| Crystal | System | Theory | Remark | Result |
|---|---|---|---|---|
| β-Si3N4(0001) with 6.0 NH2 and 6.0 NH per nm² | reaction N-H* + WF6 → N-WF5* + HF (first ligand exchange), 1.50 nm² cell | transition-state theory on ωB97M-V//r²SCAN+rVV10 | r2SCAN+rVV10 missed its lab check on barriers; other bonds change too | log10 of the rate of crossing the barrier in s⁻¹ (from the gas at 1 Torr, per free site, 100 °C) -0.7; log10 of the rate of crossing the barrier in s⁻¹ (from the gas at 1 Torr, per free site, 200 °C) -0.4; log10 of the rate of crossing the barrier in s⁻¹ (from the gas at 1 Torr, per free site, 300 °C) -0.2; log10 of the rate of crossing the barrier in s⁻¹ (from the gas at 1 Torr, per free site, 400 °C) -0.1; log10 of the rate constant of crossing the barrier in s⁻¹ (from the adsorbed state, 100 °C) -0.4; log10 of the rate constant of crossing the barrier in s⁻¹ (from the adsorbed state, 200 °C) 2.5 |
| amorphous HfO2 with 6.7 OH per nm² | reaction O-H* + SiH4 → O-SiH3* + H2, 1.19 nm² cell, gas at 10 Pa | transition-state theory on rev-vdW-DF2//r²SCAN+rVV10 | not checked against measurements; one patch of a glass that a learned potential made | log10 of the rate constant of desorption of the gaseous product in s⁻¹ (250 °C) 12.9 |
| clean TiN(100) | surface Ti atom (bonded to 5 N, and to Cl of the adsorbate; 0.1 Å below the adsorbate-free surface's top heavy atom; one of 3 alike) beside intact adsorbed AlCl3, adsorbate coverage of 0.86 per nm² | r²SCAN on r²SCAN+rVV10 geometries | - | Bader charge of Ti (ground state) 1.81 e; Bader charge of Ti (with the core hole, counting its charge) 1.44 e; range of the initial-state Ti 2p3/2 shifts over the like atoms (highest less lowest) 0.11 eV |
| gas-phase ion-pair formation e⁻ + SnH2(tBu) → SnH(tBu)⁺ + H⁻ + e⁻ | - | PBE0-D3(BJ)//ωB97X-D3(BJ) | not checked against measurements | thermochemical threshold energy at 0 K 8.71 eV |